DFT results

β-bismuth oxide
functional: HSE
formation energy: -1.1 eV atom⁻¹
lab value: Bi2O3 (P21/c): formation enthalpy = -573.9 kJ/mol